Calculations on TaTi (space group Cmmm) (at the lattice parameters of TiMo) with r²SCAN yield a mean density of states in a window of roughly ±0.2 eV centred on EF of 1.424 states/eV per atom and a mean Fermi velocity ⟨vF⟩ of 4.062 10⁵ m/s.
With LDA, we obtain for NdIr3B2 (space group P6/mmm) (-2.4% uniaxial strain along [11-20]) a mean density of states in a window of roughly ±0.2 eV centred on EF of 2.070 states/eV per atom, a degree of spin polarisation around EF of 84.79 % and a max. atomic spin moment ms of 3.193 μB.
With PBEsol, we obtain for NaAu2 (space group Fd-3m) a mean density of states in a window of roughly ±0.2 eV centred on EF of 0.227 states/eV per atom, a GH of 31.53 GPa, a Hill-averaged Young's modulus of 84.46 GPa, a stiffness matrix element C11 of 118.1 GPa, a stiffness matrix element C12 of 72.48 GPa and a stiffness matrix element C44 of 39.15 GPa.
Calculations on Sn2SiGe3 (space group Imm2) (under biaxial strain of -0.5% in the (001) plane) with LDA yield a mean density of states in a window of roughly ±0.2 eV centred on EF of 0.029 states/eV per atom, an energy difference ΔE with respect to the unstrained lattice of 0.452 meV per atom and an average in-plane stress (σxx + σyy)/2 (tensile > 0) of -0.585 GPa.
Calculations on CuOs2LiO6 (space group R32) with PBE+U yield a mean density of states in a window of roughly ±0.2 eV centred on EF of 0.636 states/eV per atom.
Calculations on NbInS4 (space group P-6m2) (uniaxial [11-20] strain of +3%, laterally clamped) with optB88-vdW yield a mean density of states in a window of roughly ±0.2 eV centred on EF of 1.136 states/eV per atom, an energy difference ΔE with respect to the unstrained lattice of 5.886 meV per atom and a uniaxial stress (tension positive) of 2.745 GPa.
With LDA, we obtain for WMo2N3 (space group P-6m2) (at the lattice parameters of Mo2CrN3) a mean density of states in a window of roughly ±0.2 eV centred on EF of 0.479 states/eV per atom.
With r²SCAN, we obtain for Cd3PSb (space group Cmme) (at the lattice parameters of Cd3PAs) (remark: doubtful) a mean density of states in a window of roughly ±0.2 eV centred on EF of 0.161 states/eV per atom.
With PBE, we obtain for ZnB2CSi (space group Pmn21) (at 3 GPa) a mean density of states in a window of roughly ±0.2 eV centred on EF of 0.120 states/eV per atom.
With r²SCAN, we obtain for WNbO5 (space group I4mm) a mean density of states in a window of roughly ±0.2 eV centred on EF of 0.264 states/eV per atom.
Calculations on AgGeF6 (space group P-1) (on the lattice of AgSnF6) with PW91 yield a mean density of states in a window of roughly ±0.2 eV centred on EF of 0.527 states/eV per atom.
With PBE, we obtain for Pt2Si (space group I4/mmm) a mean density of states in a window of roughly ±0.2 eV centred on EF of 0.256 states/eV per atom and a mean Fermi velocity ⟨vF⟩ of 10.46 10⁵ m/s.
Calculations on nickel monoaluminide (space group C2/m) (under biaxial strain of +1% in the (010) plane) with PBEsol yield a mean density of states in a window of roughly ±0.2 eV centred on EF of 0.520 states/eV per atom, an energy difference ΔE with respect to the unstrained lattice of 1.875 meV per atom and an average in-plane stress (σxx + σyy)/2 (tensile > 0) of 2.538 GPa.
Calculations on GaAgCa2 (space group Amm2) with PBEsol yield a mean density of states in a window of roughly ±0.2 eV centred on EF of 0.811 states/eV per atom and a mean Fermi velocity ⟨vF⟩ of 4.080 10⁵ m/s.
Calculations on titanium (space group Fm-3m) with revPBE yield a mean density of states in a window of roughly ±0.2 eV centred on EF of 1.766 states/eV per atom, a mean Fermi velocity ⟨vF⟩ of 3.262 10⁵ m/s, a GH of 35.20 GPa, a Hill-averaged Young's modulus of 94.78 GPa, a stiffness matrix element C11 of 123.8 GPa and a stiffness matrix element C12 of 92.16 GPa. Measurements on Ti (P63/mmc) find a Young's modulus of 115.7 GPa (isotropic). Measurements on Ti (α (hcp), P63/mmc) find a shear modulus of 45.6 GPa (293 K).
Calculations on Nb2SnBaO6 (space group P4/mmm) with LAK yield a mean density of states in a window of roughly ±0.2 eV centred on EF of 0.302 states/eV per atom.